Computed values

GeIrRhTi (space group No. 119) by r²SCAN => formation energy per atom -0.77 eV per atom
HoNa₃Nd₂Se₆ (space group No. 12) by r2SCAN+rVV10 => formation energy per atom -1.97 eV per atom
O₅PTa (space group No. 9) by r²SCAN => formation energy per atom -2.79 eV per atom
K4BiTa3O12 (space group Im-3m) by r²SCAN => formation energy per atom -2.50 eV per atom
Eu3Rh4Pb13 (space group Pm-3n) by r²SCAN => formation energy per atom -0.38 eV per atom
Ag₂BaLa (space group No. 123) by r²SCAN => formation energy per atom -0.24 eV per atom
AgBa₂GePd₆ (space group No. 12) by r²SCAN => formation energy per atom -0.51 eV per atom
In₄Rh₅Sn (space group No. 123) by r²SCAN => formation energy per atom -0.48 eV per atom